Calculated properties

crystal  case  functional  remark  log10 of the equilibrium fractional coverage by the intact molecule, ignoring reactions (250 °C)
amorphous SiO2 with 4.1 OH/nm²  RuO4 adsorbed on a full inhibitor layer of (dimethylamino)trimethylsilane (bound by SiMe3(NMe2) + H* → SiC3H9* + C2H7N; 2.8 per nm²), less one molecule per cell,, 1.45 nm² cell, gas at 10 Pa  transition-state theory on optB88-vdW//r2SCAN+rVV10  not checked against measurements; one patch of a glass that a learned potential made; the slab has a lower form; with estimated vibrations  -6.8
amorphous Si3N4 with surface densities of 4.3 NH2 and 4.3 NH per nm²  tricarbonyl(2,3-dimethylbutadiene)ruthenium adsorbed, 1.16 nm² cell, gas at 10 Pa  transition-state theory on optB88-vdW//r2SCAN+rVV10  not checked against measurements; one patch of a glass that a learned potential made; the slab has a lower form  -5.9